First-principles data

We ran GGA-PBEsol on silver nitrate (AgNO3) (R-3c) (lattice fixed to that of NaNO3) and found that its calculated band gap is 1.46 eV.

When Cd4S3Se (Cm) (at p = 4 GPa) is calculated with HSE06@PBE, the calculated band gap is 1.89 eV.